orthorhombic CsGeBr2Cl [Cmcm, #63], gap: G0W0, wavelength: 589, thickness: 500 / r2SCAN+rVV10 / computed Kane parameter Ep for the transition across the lowest direct bandgap: 2.90 eV